[PBEsol on HSE06 geometries] cubic diamond (C), Li_C, charge -2, spin 1/2, about C3v symmetry: integrated spin density summed over all C sites = 0.91 electrons, integrated spin density summed over all Li sites = 0.09 electrons